When V_O in amorphous In-Mg-Zn-O (In:Mg:Zn = 3:1:2 at. ratio) (EF = EC, 11 sampled sites capable of trapping electrons) is calculated with HSE06 (relaxed in HSE06) (remark: a learned potential made the glass; not checked against measurements), the fraction of sites with stable charge state +2 is 82 % and the fraction of sites with stable charge state 0 is 18 %. When migration of the Ru interstitial in orthorhombic IrSi (Pnma, No. 62) (b is the shortest and c the longest lattice vector) is calculated with RPBE on r²SCAN geometries (remark: not checked against measurements), the activation energy for migration in the [010] direction is 1.84 eV, the migration energy for three-dimensional diffusion is 2.43 eV and the dissolution energy of Ru at the rate-limiting saddle point (reference: bulk ruthenium) is 3.89 eV. When Hf diffusion via vacancies in hexagonal NbSi2 (P6_222, No. 180) (substitutional on the Nb site, paired with V_Nb) is calculated with r2SCAN meta-GGA (remark: not checked against measurements; an upper bound; activation energies built on it missed their lab check), the activation energy for migration in the [001] direction is 4.91 eV, the upper bound on the 3D migration barrier is 5.20 eV and the peak energy of the highest impurity–vacancy exchange step, measured from the most strongly bound impurity–vacancy pair is 4.17 eV. We ran LAK with a full core hole on r²SCAN geometries on an O atom (neighbours Zn at 1.90 Å (which has 4 O), In at 2.09 Å (6 O), In at 2.22 Å (6 O)) in amorphous indium zinc oxide with an atomic In:Zn ratio of 5:1 (defect-free quenched configuration #6, spectral broadening 1 eV, measured ZnO peak used as the energy calibration standard) (remark: not checked against measurements; a learned potential made the glass) and found that its maximum cross-section σ_max of the 1st of 3 O K-edge absorption peaks is 0.71 Mb, its O K-edge absorption cross section at the 2nd of 3 peaks is 0.79 Mb and its σ_peak (O K-edge XAS, peak 3 of 3) is 0.76 Mb. We ran DD-PBE0 on HSE06 geometries on a pair made of Si on the N site and substitutional Ge on the Si site in beta-Si3N4 (P6_3/m, No. 176) (charge +2, spin 1/2, on the N site with 3 Si at a mean 1.74 Å, about Cs symmetry, nucleus: N with 3 Si at 1.72 to 1.79 Å, 2.5 Å from the atom with the most spin, mean of 2 alike) and found that its ¹⁴N Fermi contact hyperfine constant is 10.1 MHz, its ¹⁴N anisotropic hyperfine constant b (A∥ = a + 2b) is 1.84 MHz, its quadrupolar coupling constant CQ for nitrogen-14 is -1.29 MHz and its net unpaired spin inside the atomic Voronoi polyhedron is 0.038 electrons. We ran DD-PBE0 on HSE06 geometries on a pair made of a Se substitutional and a Ga substitutional in Si (charge 0, spin 1/2, about C3v symmetry, nucleus: Si with 4 Si at 2.35 to 2.36 Å, 3.86 Å from the atom with the most spin, mean of 3 alike) (remark: probably depends on the cell's size; the isotropic part lacks core polarization) and found that its ²⁹Si a_iso is -9.55 MHz and its A_dip(²⁹Si) (A∥ = A_iso + 2A_dip) is -0.64 MHz. When the surface reaction SiHCl2(a) → SiCl2(a) + H(a) on the Si termination of HfSi(210) (unit cell axes b < c < a) is calculated with harmonic transition-state theory on optB88-vdW//rev-vdW-DF2 (remark: the same calculation in rev-vdW-DF2 missed its lab check on barriers), the log10 of the forward rate coefficient in s⁻¹ at 200 °C is 6.2, the log10 of the forward rate coefficient in s⁻¹ at 300 °C is 7.4, the log10 of the forward rate coefficient in s⁻¹ at 400 °C is 8.3 and the log10 of the site-normalized backward rate constant in s⁻¹ at unit coverages, 300 °C is 9.2. We ran PBEsol on HSE06 geometries on a pair made of substitutional Sc on the Ga site and substitutional Mn on the Ga site in GaN (charge -1, spin 5/2, about Cs symmetry, nucleus: Ga with 4 N at 1.91 to 1.97 Å, 3.17 Å from the atom with the most spin) (remark: the isotropic part lacks core polarization) and found that its ⁶⁹Ga isotropic hyperfine coupling is 10.9 MHz and its b(⁶⁹Ga) (axial hf term, A∥ = a + 2b) is 0.65 MHz. We ran r2SCAN meta-GGA on a pair made of substitutional O on the As site and substitutional Be on the Al site in AlAs (charge 0, atom: Al with 1 O at 1.92 Å and 3 As at 2.46 to 2.52 Å, 1.9 Å from the defect) and found that its QTAIM atomic charge of Al in the ground state is 2.09 e and its change in Al Bader charge relative to the perfect crystal is 0.10 e. When Mg at the Σ11(113)[1-10] STGB in bcc Mo (substitutional (Mo replaced), solute loading 1.01 atoms per nm²) is calculated with r²SCAN + Landauer transport (remark: this method missed its lab check on pure metals' clean boundaries; may not be converged; the boundary changed form in its last relaxation), the change in specific resistance relative to the clean grain boundary is 0.030 fΩ m², the resistance-area product is 0.888 fΩ m², the 1 − T̄ (T̄ = mean electron transmission probability) is 52.0 % and the Landauer conductance divided by cross-sectional area is 0.5854 ×10¹⁵ S/m². We ran rev-vdW-DF2 on Pt(CH3)F5 adsorbed on the Pt(111) surface and found that its q_Bader(ads) is -1.07 e, its adsorption-induced work function change at a coverage of one adsorbate per 1.29 nm² is 0.98 eV and its harmonic ν_max of the adsorbate is 3086 cm^-1. When a surface Hf atom (bonded to 6 O, and to O of the adsorbate; 1.1 Å below the adsorbate-free surface's top heavy atom) beside intact adsorbed N2O on pristine (001) facet of m-HfO2 (adsorbed at a surface density of 0.95 × 10¹⁴ per cm²) is calculated with r²SCAN+rVV10 (remark: the surface is metastable, as it has a lower form), the minimum Hf–O bond length is 2.01 angstrom, the longest Hf-O bond distance is 2.29 angstrom and the d(Hf–O_ads) is 2.19 angstrom. When a shorted ferroelectric capacitor with P4mm KNbO3(001) meeting the terminal Rh plane of RhAl(001) at both interfaces (thickness 16 cation planes, NbO2 at the lower interface and KO at the upper, CsCl-type RhAl electrodes at the film's in-plane lattice constant, abrupt interfaces, one domain, P↑ pointing at the top interface) is calculated with RPBE on r²SCAN+rVV10 geometries (remark: the same calculation in HSE06 missed its lab check; the electrode is strained by up to 5.6%; sensitive to the k-mesh; carriers spilled into the film in r2SCAN+rVV10, so barriers and fields reflect a pinned band edge, not the interface), the electron barrier Φe at the interface with negative bound polarization charge is -0.08 eV, the φBn at the interface where P points from the film into the electrode is -0.25 eV, the Φp (P pointing away from the interface) is 1.72 eV and the hole injection barrier at the electrode to which the polarization points is 1.89 eV. We ran r2SCAN meta-GGA on NaCl (Fm-3m) (in tension along [111], other stresses relaxed) and found that its [1-10] lateral strain at a longitudinal tensile strain of 15% is -2.9 %, its [1-10] lateral strain at a longitudinal tensile strain of 17.5% is -3.1 % and its [1-10] lateral strain at a longitudinal tensile strain of 20% is -3.3 %. We ran HISS on V_Al near the Al2O3/Al0.25Ga0.75N(0001) interface (in Al0.25Ga0.75N, 0.8 Å from interface 1 (Al0.25Ga0.75N (0001), Ga face, against Al2O3), 3 N + 1 O neighbours) (remark: one site in one model; includes a wider rearrangement of the stack; not converged with the cell's size; the same calculation in HSE06 missed its lab check) and found that its (+2/+1) charge transition level above the VBM of Al0.25Ga0.75N is 2.04 eV and its (+1/-1) charge transition level above the VBM of Al0.25Ga0.75N is 2.18 eV. We ran HSE06 hybrid DFT on an O vacancy with added 2 H near the interface of HfO2 on Si(001) (2.7 Å into the amorphous HfO2 from interface 1, the upper (001) face of Si against HfO2) (remark: one site in one model; shallow levels aren't counted; the passivant doesn't stay bonded at the defect) and found that its stable defect charge at EF − EV = 0, with EV that of Si is 4 e and its equilibrium charge state at EF = EC in Si is 0.00 e. When RuCl2(CO)3* → RuCl2(CO)2* + CO* on RuAl(100) with Al termination and a CH3 precoverage of 5.6 per nm² (surface cell area 1.07 nm²) is calculated with rev-vdW-DF2 (remark: the layer rearranges into a higher form than its reference, and a lower one may exist), the TS Ru···C distance (bond cleavage) is 2.61 angstrom, the ν‡ (magnitude of the imaginary frequency, fixed slab) is 128 cm^-1, the transition-state net Bader charge of the adsorbate is -1.59 e and the ZPE difference between transition state and initial state is -0.04 eV. When a free pair of neutral rhenium and iridium atoms (lowest-lying electronic state obtained) is calculated with scalar-relativistic r²SCAN, the HOMO level at 0.45 Å separation is -2.90 eV, the HOMO level at 0.5 Å separation is -3.51 eV, the HOMO level at 0.6 Å separation is -3.95 eV, the HOMO level at 0.7 Å separation is -3.65 eV, the HOMO level at 0.8 Å separation is -3.70 eV and the HOMO level at 0.9 Å separation is -4.82 eV. When the H-transfer step from adsorbed CH2CCH2 to the Co(0001) surface, CH2CCH2* → CH2CCH* + H* is calculated with harmonic transition-state theory on rev-vdW-DF2 (remark: this method missed its lab check on barriers; the saddle is mainly another motion than the bond's breaking), the log10 of the site-normalized backward rate constant in s⁻¹ at unit coverages, 300 °C is 4.2 and the base-10 logarithm of the reactive sticking coefficient at 300 °C is 0.0. We ran optB88-vdW on rev-vdW-DF2 geometries on an ordered monolayer of the carboxylic acid C13H26O2 (R-COOH → RCOO* + ½ H2, R = dodecyl) on bare NiAl(110) (4.33 molecules per nm², 1 per cell) (remark: this kind of calculation missed its lab check; such changes were mostly too negative; noisy by about 0.05 eV) and found that its Φ_coated − Φ_uncoated is -1.79 eV. We ran HSE06 hybrid DFT on a pair made of a H interstitial defect and substitutional N on the O site in monoclinic Ga2O3 (3-fold Ga-coordinated O site, mean distance 1.87 Å, total magnetic moment 1 μB for q = +1 and 0 μB for q = 0, metastable configuration for q = +1) (remark: one charge is never the lowest (negative U); the host also self-traps holes; such energies were too low in their lab check) and found that its vertical photoionization energy for hole emission from charge state +1 is 1.99 eV. When an orthorhombic (Pca2_1) HfO2(001) ferroelectric capacitor with Ti-terminated TiN(111) electrodes at zero bias (8 cation planes thick, rock-salt TiN strained to fit the film, abrupt single-domain model, polarization counted from cubic fluorite, with 1/2 O added for each outermost cation at its top interface, at the bottom electrode) is calculated with RPBE on r²SCAN+rVV10 geometries (remark: the same calculation in r2SCAN+rVV10 missed its lab check; includes any change in the interface's bonding), the change in the interfacial barrier EC − EF on ferroelectric switching (P away from minus toward the electrode) is -0.24 eV. We ran RPBE ΔSCF on r²SCAN+rVV10 geometries on a C atom (bonded to 3 H and N; one of 2 alike) of intact adsorbed (3-dimethylaminopropyl)dimethylindium on clean Cu(111) (adsorbed at a surface density of 1.14 × 10¹⁴ per cm²) (remark: not checked against measurements; partly dissociated, with a bond stretched by over 18%; at best metastable, as a reacted form is lower) and found that its core-level C 1s binding-energy shift (relative to C bonded to 3 H and N in gaseous InMe2(dmp), after adding the adsorbate-free surface's work function) is -1.70 eV. When an O atom (bonded to 1 Ga and 2 Zn; 2.82 Å from the defect) at an O vacancy holding two H (charge 0; as two H on metals; the missing O was bonded to 2 Ga and 1 Zn; nearest metals Ga at 1.8 Å, Zn at 2.0 Å, Zn at 3.0 Å, Zn at 3.1 Å and Ga at 3.2 Å) in amorphous gallium zinc oxide with an atomic Ga:Zn ratio of 1:1 is calculated with LAK on r²SCAN geometries (remark: such values missed their lab check; a learned potential made the glass; includes a lasting rearrangement of the glass), the ¹⁷O NMR quadrupolar coupling parameter C_Q is 3.89 MHz. We ran rev-vdW-DF2 on solid C12H28GeN2O2Se (SMILES CC1(C)C[N+](C)(C)[Ge-]2([Se-])([O]1)[O]C(C)(C)C[N+]2(C)C) (molecular crystal, sp. gr. P21/c, Z(primitive) = 4) and found that its ρ is 1.545 g/cm³ and its unique-axis lattice constant is 18.267 angstrom. When a pair made of substitutional Y on the Zr site and substitutional La on the Zr site in HfZrO4 (Pc, No. 7) (polar orthorhombic phase, Hf and Zr in alternate (001) planes, charge -1, spin 1/2, about C1 symmetry, nucleus: O with 1 O at 2.12 Å, 2 Hf at 2.18 to 2.26 Å, 1 Zr at 2.21 Å and 1 Y at 2.38 Å, 2.12 Å from the atom with the most spin) is calculated with HSE06 hybrid DFT (remark: this charge is never the stable one), the Fermi contact hyperfine coupling a_iso of ¹⁷O is -72.3 MHz, the anisotropic ¹⁷O hyperfine coupling constant b (A∥ = a + 2b) is -61.3 MHz, the quadrupolar coupling constant χ of oxygen-17 is -6.21 MHz, the electric field gradient asymmetry parameter is 0.31, the net unpaired spin inside the atomic Voronoi polyhedron is 0.375 electrons and the Ns↑ − Ns↓ in the atom's PAW sphere is 0.011 electrons. When an ordered alloy formed by replacing 1 out of every 8 Al atoms with Sn in AlN (P6_3mc, No. 186) (wurtzite structure, neutral Al7SnN8 supercell, space group Cm, uniaxial tension along [0001], all other stress components relaxed) is calculated with RPBE (remark: not checked against measurements; may be of another magnetic state; the cell distorts with no load, and only one orientation of that was followed; earlier instabilities weren't tested), the tensile σ_ideal (first true-stress peak) is 24.6 GPa, the engineering strain at the peak of the tensile stress–strain curve is 11.2 % and the relative change in ideal tensile strength (ITS) compared with the undoped material is -30.7 %. When Si3Ge (P-4m2) with Mn on 6.25% of the Ge sites (7.5×10²⁰ cm⁻³) (ordered alloy, periodic array of neutral dopants, at the undoped r2SCAN lattice, no spin-orbit coupling) is calculated with r2SCAN meta-GGA (remark: not checked against measurements; the valence band edge is ill-defined), the computed mean energy of the majority-spin in-gap impurity band above the valence band maximum is 0.40 eV, the computed low-energy edge of the spin-majority impurity band (IB) in the forbidden gap, measured from the VB top is 0.18 eV, the computed energy from the top of the valence band to the top of the majority-spin impurity band within the bandgap is 0.70 eV, the occupancy of the majority-spin in-gap impurity band is 2 %, the Mn-projected weight of the in-gap impurity band (majority spin) is 27 % and the projection of the spin-up (majority) in-gap impurity band onto the atoms adjacent to Mn is 23 %. We ran ωB97M-V//ωB97X-D3(BJ) on the gas-phase dissociation TeMePh⁻ (in loosely held pieces) → TeMe⁻ + Ph (remark: not checked against measurements; the ion is at best metastable) and found that its dissociation energy at 0 K is 1.01 eV. We ran r²SCAN+rVV10 on the reaction Si-O + HCl → Si-Cl + H-O of one molecule with one Si-O bond in BSG dielectric containing four boron atoms per 15 silicon atoms (represented by Si30B8O72) (local geometry of one 1.62 Å bond selected for an energetically low transition state: target Si linked to 4 O, outgoing O to 1 B and 1 Si at 136° relative to the reacting bond) (remark: the glass is a bond-switching model) and found that its ZPE correction to the energy of the reactant complex (relative to the isolated molecule and pristine glass) is 0.05 eV and its ZPE correction to the reaction energy (from the gas-phase molecule and pristine glass) is 0.15 eV. We ran r²SCAN+rVV10 with HSE06 band edges on substitutional P on the Te site in tellurobismuthite (Bi2Te3) (Wyckoff site 6c, coordinated by 3 Bi and 2 Te at an average distance of 3.36 Å, chemical potentials set to those of the pure elements) (remark: not checked against measurements) and found that its E_form (EF at midgap) is 1.13 eV and its q minimizing the formation energy E_f(q) at EF = Eg/2 above the VBM is -1 e. We ran r2SCAN meta-GGA on a pair made of substitutional N on the S site and substitutional F on the S site in molybdenite (MoS2) (P6_3/mmc, No. 194) (2H polytype, at the measured lattice, charge -1, Cs symmetry, local vibrational mode: the 3rd highest of 5) and found that its harmonic wavenumber ν̃ is 567 cm^-1 and its ν̃_harm (¹⁴N → ¹⁵N at the defect's N) is 551 cm^-1.